DFT results

Crystal, System, Method, Remark, Core-level Zn 2p binding-energy shift (relative to its element's mean in the defect-free film) [eV]
amorphous InGaZnO4 quenched at 3 K/ps, "Zn atom (neighbours O at 1.96, 2.00, 2.06 and 2.22 Å; H at 1.74 Å; nearest metal In at 2.86 Å; 1.74 Å from the defect) at an O vacancy holding one H (charge -1; as H on metal; the missing O was bonded to 2 Ga and 1 Zn; nearest metals Zn at 1.4 Å, Ga at 1.4 Å, Ga at 2.0 Å, Zn at 3.4 Å and Zn at 3.7 Å)", HSE06 ΔSCF on r2SCAN geometries, "not checked against measurements; a learned potential made the glass; it may ionize in a larger cell; metals trap two of the electrons, and in HSE06 such forms are almost never as stable as charge +1; without the cell's charged background, about 0.2 eV higher per unit of positive charge", -0.49